## SrZrO$_{3}$-based perovskite alloy with 1 Ta on the Zr sublattice and 1 N on the O sublattice per 8 formula units, lowest arrangement found, stress-free, space group P1
r2SCAN+rVV10 results
remark: not checked against measurements
share of Sr in the conduction band edge: 0.06